Simulation summary

Calculations on one He atom in SiO2 (amorphous) (at one cell's bottleneck, in a ring of 7 Si and 7 O atoms, centred 2.12 Å from the nearest atom of the undisturbed glass, closest contact He to O 2.35 Å) with rev-vdW-DF2 on r2SCAN+rVV10 geometries (remark: not checked against measurements; a learned potential made the glass) yield an Ea for permeation (highest transition state on the easiest route through the glass vs. the free gas) of 0.24 eV and an overall diffusion barrier along the optimal minimum-energy path (MEP) through the glass, referenced to the lowest-energy site of 0.30 eV.